First-principles data

We ran one-shot HSE06 on r2SCAN+rVV10 orbitals and geometries on a free-standing (111) film of 6 cation layers cut from polar orthorhombic (Pca21) ZrO2 (polar axis c, with 1 × (OH⁻ added on the positive face and H⁺ added on the negative face), doped with 1 Sr for Zr and 1 O vacancy per 46 Å² cell, dopants in the outermost cation layer at the polarization's negative face) (remark: the same calculation in r2SCAN+rVV10 missed its lab check; includes a lasting rearrangement of the host; the doped film is only metastable with the dopants in the middle) and found that its segregation energy from the film's middle (negative if favorable) is -2.270 eV per Sr.